Calculated properties

Crystal	System	Method	Total hafnium spin population [electrons]	Total oxygen spin population [electrons]	Total titanium spin population [electrons]
baddeleyite-type HfO$_{2}$	Ti$_{\mathrm{i}}$, q = -1, S = 1/2, approximately C1 symmetry	PBEsol on HSE06 geometries	0.32	0.23	0.45